Computed values

zincblende AlAs in F4̄3m, temperature: 300, mass of: As, mass: 31.0 by Boltzmann equation in r2SCAN, with As's mass set to 31 → relative coherence contribution to the lattice thermal conductivity at 300 K (BTE, r2SCAN, one element's mass changed) 0.00 %, four-phonon contribution to the total scattering rate of heat-carrying phonons at 300 K with one element's mass modified (BTE, r2SCAN) 9.0 %, mean free path above which phonons carry half of the heat at 300 K (Boltzmann transport equation, r²SCAN, altered mass for one element) 253.5 nm, κph,a (300 K, r2SCAN BTE, modified mass for one atomic species) 90.53 W/m-K, phonon thermal conductivity along the b axis at T = 300 K from r²SCAN Boltzmann transport calculations with the mass of one atomic species modified 90.53 W/m-K, lattice thermal conductivity along the c axis at 300 K (BTE, r2SCAN, one element's mass modified) 90.53 W/m-K
SrGa₂O₄ (strontium gallium oxide) in P6₃, temperature: 300, mass of: Ga, mass: 27.0 by Boltzmann equation in r2SCAN, with Ga's mass set to 27 → relative coherence contribution to the lattice thermal conductivity at 300 K (BTE, r2SCAN, one element's mass changed) 57.76 %, four-phonon contribution to the total scattering rate of heat-carrying phonons at 300 K with one element's mass modified (BTE, r2SCAN) 20.0 %, mean free path above which phonons carry half of the heat at 300 K (Boltzmann transport equation, r²SCAN, altered mass for one element) 2.0 nm, κph,a (300 K, r2SCAN BTE, modified mass for one atomic species) 1.06 W/m-K, phonon thermal conductivity along the b axis at T = 300 K from r²SCAN Boltzmann transport calculations with the mass of one atomic species modified 1.06 W/m-K, lattice thermal conductivity along the c axis at 300 K (BTE, r2SCAN, one element's mass modified) 1.33 W/m-K
chalcopyrite BeSnP₂, temperature: 300, grain: 20, mass of: Be, mass: 118.7 by Boltzmann equation in r2SCAN+rVV10, with Be's mass set to 118.7 → relative coherence contribution to the lattice thermal conductivity at 300 K (BTE, r2SCAN, one element's mass changed) 0.53 %, four-phonon contribution to the total scattering rate of heat-carrying phonons at 300 K with one element's mass modified (BTE, r2SCAN) 19.3 %, mean free path above which phonons carry half of the heat at 300 K (Boltzmann transport equation, r²SCAN, altered mass for one element) 171.3 nm, κph,a (300 K, r2SCAN BTE, modified mass for one atomic species) 50.73 W/m-K, phonon thermal conductivity along the b axis at T = 300 K from r²SCAN Boltzmann transport calculations with the mass of one atomic species modified 50.73 W/m-K, lattice thermal conductivity along the c axis at 300 K (BTE, r2SCAN, one element's mass modified) 48.75 W/m-K
Y₃ScO₆ (yttrium scandium oxide) in R3̄, temperature: 300, mass of: Y, mass: 164.9 by Boltzmann equation in r2SCAN, with Y's mass set to 164.9 → relative coherence contribution to the lattice thermal conductivity at 300 K (BTE, r2SCAN, one element's mass changed) 3.23 %, four-phonon contribution to the total scattering rate of heat-carrying phonons at 300 K with one element's mass modified (BTE, r2SCAN) 2.2 %, mean free path above which phonons carry half of the heat at 300 K (Boltzmann transport equation, r²SCAN, altered mass for one element) 133.5 nm, κph,a (300 K, r2SCAN BTE, modified mass for one atomic species) 11.91 W/m-K, phonon thermal conductivity along the b axis at T = 300 K from r²SCAN Boltzmann transport calculations with the mass of one atomic species modified 11.91 W/m-K, lattice thermal conductivity along the c axis at 300 K (BTE, r2SCAN, one element's mass modified) 10.38 W/m-K
Er₄O₄S₃ in Amm2, temperature: 300, mass of: O, mass: 32.0 by Boltzmann equation in r2SCAN, with O's mass set to 32 → relative coherence contribution to the lattice thermal conductivity at 300 K (BTE, r2SCAN, one element's mass changed) 3.85 %, four-phonon contribution to the total scattering rate of heat-carrying phonons at 300 K with one element's mass modified (BTE, r2SCAN) 4.9 %, mean free path above which phonons carry half of the heat at 300 K (Boltzmann transport equation, r²SCAN, altered mass for one element) 27.9 nm, κph,a (300 K, r2SCAN BTE, modified mass for one atomic species) 7.02 W/m-K, phonon thermal conductivity along the b axis at T = 300 K from r²SCAN Boltzmann transport calculations with the mass of one atomic species modified 8.51 W/m-K, lattice thermal conductivity along the c axis at 300 K (BTE, r2SCAN, one element's mass modified) 3.25 W/m-K
chalcopyrite CuBSe₂, temperature: 300, mass of: Cu, mass: 39.3 by Boltzmann equation in r2SCAN, with Cu's mass set to 39.3 → relative coherence contribution to the lattice thermal conductivity at 300 K (BTE, r2SCAN, one element's mass changed) 2.00 %, four-phonon contribution to the total scattering rate of heat-carrying phonons at 300 K with one element's mass modified (BTE, r2SCAN) 7.0 %, mean free path above which phonons carry half of the heat at 300 K (Boltzmann transport equation, r²SCAN, altered mass for one element) 80.6 nm, κph,a (300 K, r2SCAN BTE, modified mass for one atomic species) 10.11 W/m-K, phonon thermal conductivity along the b axis at T = 300 K from r²SCAN Boltzmann transport calculations with the mass of one atomic species modified 10.11 W/m-K, lattice thermal conductivity along the c axis at 300 K (BTE, r2SCAN, one element's mass modified) 10.99 W/m-K
In₂Te₂S in Cc, temperature: 300, mass of: S, mass: 127.6 by Boltzmann equation in r2SCAN+rVV10, with S's mass set to 127.6 → relative coherence contribution to the lattice thermal conductivity at 300 K (BTE, r2SCAN, one element's mass changed) 3.54 %, four-phonon contribution to the total scattering rate of heat-carrying phonons at 300 K with one element's mass modified (BTE, r2SCAN) 18.5 %, mean free path above which phonons carry half of the heat at 300 K (Boltzmann transport equation, r²SCAN, altered mass for one element) 58.5 nm, κph,a (300 K, r2SCAN BTE, modified mass for one atomic species) 2.08 W/m-K, phonon thermal conductivity along the b axis at T = 300 K from r²SCAN Boltzmann transport calculations with the mass of one atomic species modified 1.37 W/m-K, lattice thermal conductivity along the c axis at 300 K (BTE, r2SCAN, one element's mass modified) 2.13 W/m-K
ZrSiTe₄ in Cmc2₁, temperature: 300, mass of: Si, mass: 118.7 by Boltzmann equation in r2SCAN+rVV10, with Si's mass set to 118.7 → relative coherence contribution to the lattice thermal conductivity at 300 K (BTE, r2SCAN, one element's mass changed) 1.00 %, four-phonon contribution to the total scattering rate of heat-carrying phonons at 300 K with one element's mass modified (BTE, r2SCAN) 4.0 %, mean free path above which phonons carry half of the heat at 300 K (Boltzmann transport equation, r²SCAN, altered mass for one element) 55.4 nm, κph,a (300 K, r2SCAN BTE, modified mass for one atomic species) 8.09 W/m-K, phonon thermal conductivity along the b axis at T = 300 K from r²SCAN Boltzmann transport calculations with the mass of one atomic species modified 1.05 W/m-K, lattice thermal conductivity along the c axis at 300 K (BTE, r2SCAN, one element's mass modified) 3.22 W/m-K
roquesite (CuInS₂), temperature: 300, mass of: Cu, mass: 114.8 by Boltzmann equation in r2SCAN, with Cu's mass set to 114.8 → relative coherence contribution to the lattice thermal conductivity at 300 K (BTE, r2SCAN, one element's mass changed) 2.21 %, four-phonon contribution to the total scattering rate of heat-carrying phonons at 300 K with one element's mass modified (BTE, r2SCAN) 16.1 %, mean free path above which phonons carry half of the heat at 300 K (Boltzmann transport equation, r²SCAN, altered mass for one element) 150.7 nm, κph,a (300 K, r2SCAN BTE, modified mass for one atomic species) 4.94 W/m-K, phonon thermal conductivity along the b axis at T = 300 K from r²SCAN Boltzmann transport calculations with the mass of one atomic species modified 4.94 W/m-K, lattice thermal conductivity along the c axis at 300 K (BTE, r2SCAN, one element's mass modified) 5.26 W/m-K
MgHgSe₂ (magnesium mercury selenide) in I4̄2d, temperature: 300, mass of: Hg, mass: 24.3 by Boltzmann equation in r2SCAN+rVV10, with Hg's mass set to 24.3 → relative coherence contribution to the lattice thermal conductivity at 300 K (BTE, r2SCAN, one element's mass changed) 11.70 %, four-phonon contribution to the total scattering rate of heat-carrying phonons at 300 K with one element's mass modified (BTE, r2SCAN) 36.2 %, mean free path above which phonons carry half of the heat at 300 K (Boltzmann transport equation, r²SCAN, altered mass for one element) 10.0 nm, κph,a (300 K, r2SCAN BTE, modified mass for one atomic species) 1.73 W/m-K, phonon thermal conductivity along the b axis at T = 300 K from r²SCAN Boltzmann transport calculations with the mass of one atomic species modified 1.73 W/m-K, lattice thermal conductivity along the c axis at 300 K (BTE, r2SCAN, one element's mass modified) 1.78 W/m-K
Hg₂BeTe₃ (mercury beryllium telluride) in Cc, temperature: 300, mass of: Hg, mass: 9.0 by Boltzmann equation in r2SCAN+rVV10, with Hg's mass set to 9 → relative coherence contribution to the lattice thermal conductivity at 300 K (BTE, r2SCAN, one element's mass changed) 9.00 %, four-phonon contribution to the total scattering rate of heat-carrying phonons at 300 K with one element's mass modified (BTE, r2SCAN) 24.0 %, mean free path above which phonons carry half of the heat at 300 K (Boltzmann transport equation, r²SCAN, altered mass for one element) 58.8 nm, κph,a (300 K, r2SCAN BTE, modified mass for one atomic species) 2.50 W/m-K, phonon thermal conductivity along the b axis at T = 300 K from r²SCAN Boltzmann transport calculations with the mass of one atomic species modified 2.14 W/m-K, lattice thermal conductivity along the c axis at 300 K (BTE, r2SCAN, one element's mass modified) 2.22 W/m-K
ZnTe (zinc telluride) in F4̄3m, temperature: 300, grain: 20, mass of: Zn, mass: 24.3 by Boltzmann equation in r2SCAN+rVV10, with Zn's mass set to 24.3 → relative coherence contribution to the lattice thermal conductivity at 300 K (BTE, r2SCAN, one element's mass changed) 1.05 %, four-phonon contribution to the total scattering rate of heat-carrying phonons at 300 K with one element's mass modified (BTE, r2SCAN) 23.4 %, mean free path above which phonons carry half of the heat at 300 K (Boltzmann transport equation, r²SCAN, altered mass for one element) 152.0 nm, κph,a (300 K, r2SCAN BTE, modified mass for one atomic species) 26.25 W/m-K, phonon thermal conductivity along the b axis at T = 300 K from r²SCAN Boltzmann transport calculations with the mass of one atomic species modified 26.25 W/m-K, lattice thermal conductivity along the c axis at 300 K (BTE, r2SCAN, one element's mass modified) 26.25 W/m-K
HgBe2Te3 in Cc, temperature: 300, mass of: Hg, mass: 112.4 by Boltzmann equation in r2SCAN, with Hg's mass set to 112.4 → relative coherence contribution to the lattice thermal conductivity at 300 K (BTE, r2SCAN, one element's mass changed) 2.42 %, four-phonon contribution to the total scattering rate of heat-carrying phonons at 300 K with one element's mass modified (BTE, r2SCAN) 13.1 %, mean free path above which phonons carry half of the heat at 300 K (Boltzmann transport equation, r²SCAN, altered mass for one element) 197.4 nm, κph,a (300 K, r2SCAN BTE, modified mass for one atomic species) 4.30 W/m-K, phonon thermal conductivity along the b axis at T = 300 K from r²SCAN Boltzmann transport calculations with the mass of one atomic species modified 3.97 W/m-K, lattice thermal conductivity along the c axis at 300 K (BTE, r2SCAN, one element's mass modified) 4.15 W/m-K
SrLu2O4 in Cmcm, temperature: 300, grain: 20, mass of: Lu, mass: 45.0 by Boltzmann equation in r2SCAN, with Lu's mass set to 45 → relative coherence contribution to the lattice thermal conductivity at 300 K (BTE, r2SCAN, one element's mass changed) 3.89 %, four-phonon contribution to the total scattering rate of heat-carrying phonons at 300 K with one element's mass modified (BTE, r2SCAN) 7.5 %, mean free path above which phonons carry half of the heat at 300 K (Boltzmann transport equation, r²SCAN, altered mass for one element) 26.2 nm, κph,a (300 K, r2SCAN BTE, modified mass for one atomic species) 14.05 W/m-K, phonon thermal conductivity along the b axis at T = 300 K from r²SCAN Boltzmann transport calculations with the mass of one atomic species modified 7.60 W/m-K, lattice thermal conductivity along the c axis at 300 K (BTE, r2SCAN, one element's mass modified) 7.87 W/m-K
Cd₅Se₄S in I4̄, temperature: 300, mass of: Cd, mass: 24.3 by Boltzmann equation in r2SCAN+rVV10, with Cd's mass set to 24.3 → relative coherence contribution to the lattice thermal conductivity at 300 K (BTE, r2SCAN, one element's mass changed) 2.19 %, four-phonon contribution to the total scattering rate of heat-carrying phonons at 300 K with one element's mass modified (BTE, r2SCAN) 24.6 %, mean free path above which phonons carry half of the heat at 300 K (Boltzmann transport equation, r²SCAN, altered mass for one element) 135.6 nm, κph,a (300 K, r2SCAN BTE, modified mass for one atomic species) 6.80 W/m-K, phonon thermal conductivity along the b axis at T = 300 K from r²SCAN Boltzmann transport calculations with the mass of one atomic species modified 6.80 W/m-K, lattice thermal conductivity along the c axis at 300 K (BTE, r2SCAN, one element's mass modified) 5.67 W/m-K
LaLu₃S₆ (lanthanum lutetium sulfide) in P2₁/m, temperature: 300, mass of: Lu, mass: 138.9 by Boltzmann equation in r2SCAN, with Lu's mass set to 138.9 → relative coherence contribution to the lattice thermal conductivity at 300 K (BTE, r2SCAN, one element's mass changed) 5.89 %, four-phonon contribution to the total scattering rate of heat-carrying phonons at 300 K with one element's mass modified (BTE, r2SCAN) 4.3 %, mean free path above which phonons carry half of the heat at 300 K (Boltzmann transport equation, r²SCAN, altered mass for one element) 37.0 nm, κph,a (300 K, r2SCAN BTE, modified mass for one atomic species) 2.57 W/m-K, phonon thermal conductivity along the b axis at T = 300 K from r²SCAN Boltzmann transport calculations with the mass of one atomic species modified 4.54 W/m-K, lattice thermal conductivity along the c axis at 300 K (BTE, r2SCAN, one element's mass modified) 3.52 W/m-K